DFT results

[r2SCAN] a-InGaZnO4 (low density, 4.75 g/cc), Zn atom (bonded to 4 O; 2.60 Å from the defect) at interstitial H (charge +1; as a hydroxyl; nearest metals Zn at 2.6 Å, Zn at 2.6 Å and In at 3.1 Å) (remark: not checked against measurements; a learned potential made the glass; without the cell's charged background, about 0.2 eV higher per unit of positive charge; with the core hole its sign may differ): initial-state Zn 1s binding-energy shift (relative to its element's mean in the defect-free film) = 0.21 eV, initial-state Zn 1s binding-energy shift (relative to the same atom without the defect) = 0.37 eV